Calculated properties

With DFT-PBE, we obtain for Cs2ZrPAs (Immm) a density of states within about 0.2 eV of the Fermi energy of 1.140 states/eV per atom.

Calculations on TaSnTe4 (P-6m2) with rev-vdW-DF2 yield a density of states within about 0.2 eV of the Fermi energy of 0.840 states/eV per atom.